DFT results

Task: estimate the harmonic transition-state theory on rev-vdW-DF2 result for splitting of Ir(CH3)(CO)3* into Ir(CO)3* + CH3* on the mixed aluminum/iridium-terminated IrAl(110) surface (remark: this method missed its lab check on barriers).
Answer: log10 of the forward rate constant in s⁻¹ (200 °C) 2.8, log10 of the forward rate constant in s⁻¹ (300 °C) 4.6, log10 of the forward rate constant in s⁻¹ (400 °C) 5.9 and log10 of the backward rate constant in s⁻¹ (300 °C, per site at unit coverages) 1.9

Q: What does HSE06 give for polar orthorhombic (Pca21) ZrO2 with Be on 3.12% of the cation sites and compensating vacancies on 1.56% of the O sites (stress-free, one quasi-random Zr31BeO63 cell)?
A: The mean static permittivity (at fixed strain) is 27.2, the static permittivity along the long axis a (at fixed strain) is 21.8, the static permittivity along b (at fixed strain) is 27.5 and the static permittivity along the polar axis c (at fixed strain) is 32.3.

Q: What does ωB97M-V/SMD//B3LYP-D4 give for the aqueous cleavage of the Si-Br bond of SiH(SiH3)2-Br (a cluster model of silicon after a halogen's etch) by HF (3 further explicit waters, etchant at 1 mol/L, direct path with no adduct) (remark: this method missed its lab check; rough, as its top isn't a saddle)?
A: The Gibbs energy barrier at 25 °C (largest rise from the reactants or any minimum reached first) is 29.6 kJ/mol and the log10 of the Eyring rate per bond in s⁻¹ (25 °C, 1 mol/L of etchant) is 7.6.

Q: What does ωB97M-V/SMD//B3LYP-D4 with no outer waters give for aqueous [PtCl2(H2O)2] (square planar, singlet)?
A: The HOMO energy is -9.255 eV, the LUMO energy (may be a diffuse state) is 0.115 eV, the continuum solvation energy is -125.5 kJ/mol and the dipole moment is 12.67 D.

Q: What does r2SCAN-D4//ωB97X-D3(BJ) give for the gas-phase reaction Si(OCH3)3(CH2CH2CH3) + Si(NH2)4 → Si(NH2)(OCH3)2(CH2CH2CH3) + Si(NH2)3(OCH3) (second reactant: a molecular model of an amino group; surface modeled: silicon nitride) (remark: not checked against measurements; a lower saddle may exist)?
A: The transition-state enthalpy at 298 K (relative to the separated reactants, singlet path, step 1 of 2) is 67.5 kJ/mol.

Task: estimate the optB88-vdW//rev-vdW-DF2 result for SiH2Cl2/PtSi(011), Si-terminated, axes b < a < c (remark: the same calculation in rev-vdW-DF2 missed its lab check on binding energies).
Answer: harmonic free energy of adsorption at 10 Pa (200 °C) 0.70 eV, harmonic free energy of adsorption at 10 Pa (300 °C) 0.92 eV and harmonic free energy of adsorption at 10 Pa (400 °C) 1.15 eV

Q: What does ωB97M-V/SMD//B3LYP-D4 give for the first transition state in the aqueous cleavage of the Si-C bond of Si(OH)2F-CH2SiH3 (a cluster model of SiC or SiCO) by F⁻ (3 further explicit waters, etchant at 1 mol/L, associative path; at this point: Si-F forms)?
A: The Si-C Wiberg bond order (bond to the leaving group) is 0.76, the intrinsic atomic orbital charge on the central Si is 1.87 e, the intrinsic atomic orbital charge on the leaving C is -1.13 e and the Si-F Wiberg bond order (forming bond) is 0.16.

Task: estimate the LDA on r2SCAN+rVV10 geometries result for an unsupported monoclinic θ-Al2O3(001) film (C2/m, 6 cation layers) (indexed with a = 11.8 Å, b = 2.9 Å, c = 5.6 Å, (2×1) slab, each surface with 2 adsorbed HF per 34 Å²) (remark: not checked against measurements; sensitive to the arrangement of H).
Answer: magnitude of the difference between its faces' vacuum levels 0.00 eV

Q: What does RPBE ΔSCF on r2SCAN+rVV10 geometries give for a C atom (bonded to H and 2 C, and to Mo of the surface; C-C 1.43 to 1.45 Å, C-surface Mo 2.53 Å) of intact adsorbed pyridine on clean Mo(110) (surface coverage 0.89 nm⁻²) (remark: its lab check passed, but had no case like this)?
A: The core-level C 1s binding energy (from the Fermi level, calibrated to one measured line) is 284.55 eV.

Q: What does HSE06 on r2SCAN geometries give for an O atom (bonded to 2 In and 2 Zn; 3.04 Å from the defect) at an O vacancy holding two H (charge 0; as two H on metals; the missing O was bonded to 1 In and 2 Ga; nearest metals Ga at 1.6 Å, In at 2.2 Å, Ga at 2.5 Å, Zn at 2.9 Å and Ga at 3.6 Å) in low-density amorphous InGaZnO4 (5.53 g/cm³) (remark: such values missed their lab check; a learned potential made the glass)?
A: The quadrupole coupling C_Q of ¹⁷O is -4.88 MHz.

Task: estimate the PBEsol result for wurtzite AlN co-doped with Ca (16.7% of cation sites) and Si (16.7% of cation sites) ((0001) film, biaxial strain ε = -2%, one quasi-random cation arrangement in an Al32Ca8Si8N48 cell) (remark: the same calculation in r2SCAN+rVV10 missed its lab check).
Answer: optical permittivity perpendicular to c 4.87 and optical permittivity along c 5.06

Q: What does PBEsol give for the band of the antisymmetric N-H stretch of weakly hydrogen-bonded NH2 bonded to Al and Hf (one mode per cell) at the reacting site after the step N-H* + Hf(NEtMe)4 → N-Hf(NEtMe)3* + HNEtMe on AlN(10-10), with one NH2 on each top Al and one H on each top N (0.9 nm² cell) (remark: the product may have lower forms)?
A: The harmonic wavenumber is 3336 cm-1.

Q: What does DD-PBE0 give for interstitial H in non-crystalline In-Ga oxide of metal ratio In:Ga = 1:1 (number of atoms: 180, sample index: 1, Fermi level: CBM, reference: ½H2) (remark: a learned potential made the glass; the activation energy is too high, to judge by measurements)?
A: The lowest formation energy plus long-range migration barrier (charge +1) is 0.60 eV.

Task: estimate the ωB97M-V/SMD//B3LYP-D4 result for the second transition state in the aqueous cleavage of the Si-N bond of Si(NHSiH3)2(OH)-NHSiH3 (a cluster model of silicon nitride) by water (helped by NH3) (3 further explicit waters, etchant at 1 mol/L, associative path; at this point: H transfer).
Answer: Si-N Wiberg bond order (bond to the leaving group) 0.73, intrinsic atomic orbital charge on the central Si 1.73 e and intrinsic atomic orbital charge on the leaving N -1.17 e

Task: estimate the LDA result for a two-dimensional α-type In2Se3 monolayer (+1% in-plane biaxial strain, relaxed starting from a polar phase, metal coordination number 4 in the lower sublayer and 6 in the upper) (remark: not checked against measurements).
Answer: lattice constant 4.024 Å, thickness between its outer atomic planes 6.65 Å, height of the middle anion above the metals' mean 0.434 Å, out-of-plane 2D polarization (positive upward) -11.06 pC/m, electrostatic potential step (vacuum above minus below) -1.249 V and mean in-plane 2D stress (positive if tensile) 0.96 N/m

Q: What does PBEsol on r2SCAN geometries give for slip by 1/2[1-10] on (111) in indium monoarsenide (F-43m) (on the shuffle plane, electron density ne = 10×10²⁰ /cm³ (free carriers)) (remark: not checked against measurements)?
A: The unstable stacking fault energy (relaxed only along the normal) is 585 mJ/m².